Computed values

Formula & Space group & System & Theory & Remark & Isotropic ⁹¹Zr HFCC [MHz] \\
\hline
monoclinic zirconia & P2$_1$/c, monoclinic & Ca$_{Zr}$ defect, charge -1, spin 1/2, about C1 symmetry, nucleus: Zr with 7 O at 2.03 to 2.31 Å, 4.55 Å from the atom with the most spin & HSE & this charge is never the stable one; the isotropic part is numerically unsure by about 3 MHz; the isotropic part lacks core polarization & -0.59 \\